- aqueous GaCl2(H2O)-SbH2 + HF reaction (Ga–Sb cleavage, GaSb cluster model), 3 further explicit waters, etchant at 1 mol/L, a path on which the metal first binds the new group: ωB97M-V/C-PCM//B3LYP-D4 (remark: this method missed its lab check; includes the metal's uptake of water; the metal may hold too few waters) relative Gibbs energy ΔG of INT2 (bond uncleaved, incoming non-water group bound to the metal, 25 °C, separated reactants as zero) 20.4 kJ mol⁻¹
- Si–N bond cleavage by aqueous HF2⁻ in the silicon nitride cluster model Si(NHSiH3)2(OH)-NHSiH3, 3 further explicit waters, etchant at 1 mol/L, associative path: PBE0-D3(BJ)/SMD//B3LYP-D4 (remark: this method missed its lab check) second-intermediate free energy referenced to the free reactants (adduct, 25 °C) 9.1 kJ mol⁻¹, ΔG(separated reactants → adduct IM3) at 25 °C 6.4 kJ mol⁻¹
- aqueous Ga(OH)2(H2O)-SbH2 + HF reaction (Ga–Sb cleavage, GaSb cluster model), 3 further explicit waters, etchant at 1 mol/L, a path on which the metal first binds the new group: LC-ωPBE-D3(BJ)/SMD//B3LYP-D4 (remark: this method missed its lab check; includes the metal's uptake of water; the metal may hold too few waters) Gibbs energy of the second intermediate relative to the separated reactants (with the bond broken and a new group other than water on the metal, 25 °C) 63.4 kJ/mol